{"compound": "reaction Ir(MeCp)(chd)* → Ir(MeCp)* + chd* on Ir(211) precovered with 5.5 H per nm²", "system": "1.82 nm² cell, chd: 1,3-cyclohexadiene", "method": "rev-vdW-DF2", "r(Ir···C) of the scissile bond in the transition structure [Å]": 2.80, "abs(ν_imag) at the TS, rigid slab [cm-1]": 69, "q_Bader(ads) at the TS [e]": -0.07, "ZPE difference between transition state and initial state [eV]": -0.04}